First-principles data

r²SCAN run on Li3MgZn in Cmcm finished: atomic volume = 18 Å^3/atom